Crystal  Symmetry  Case  Theory  Remark  E_form [eV atom⁻¹]
Ta3NbMo2  I4/mmm  I4/mmm order with 67% unlike pairs  PET-OMAD-S (machine-learned potential)  -  -0.11
SrTlO6Br  P312  -  optB88-vdW  -  -0.81
Hf2Mn3Ru  R-3m  -  PET-OMat-S (machine-learned potential)  -  -0.35
MnNiSi4  P4/mmm  -  DFT (LDA)  doubtful: it includes the strain energy of another functional's geometry  -0.36